Q: What does r2SCAN give for NaHg7 (space group Fm-3m)?
A: The K0 is 23 GPa.

Q: What does r2SCAN give for Ca2Pd2Cu (space group Immm)?
A: The K0 is 73 GPa.